First-principles data

Crystal	Space group	Method	Result
Ga₄STe₅	C2/m	MACE-MPA-0 (machine-learned potential)	shear modulus (Hill average) 8.08 GPa; Young's modulus (Hill average) 22.04 GPa; Poisson's ratio (Hill average) 0.363; longitudinal speed of sound in a polycrystal 2.507 km/s; transverse speed of sound in a polycrystal 1.162 km/s; elastic Debye temperature 131.0 K
Ti₃Pd₁₃	P6̄m2	EAM (force field)	shear modulus (Hill average) 37.56 GPa; Young's modulus (Hill average) 104.2 GPa; elastic constant C11 208.5 GPa; elastic constant C12 138.1 GPa; elastic constant C13 113.1 GPa; elastic constant C33 247.5 GPa